Calculated properties

| crystal | system | functional | remark | energy relative to the polar form [meV per 8-atom cell] |
|---|---|---|---|---|
| NbOI2-structured monolayer HfOBr2 | in a form with no polar shift, on its own relaxed lattice | r2SCAN | not checked against measurements; it has no polar well | 0.0 |
| single layer of NbOI2-structured NbOClI with Cl and I alternating on the bridging sites and the metal atoms paired across Cl | in a form with no polar shift, on its own relaxed lattice | LDA | not checked against measurements; it has no polar well | 0.0 |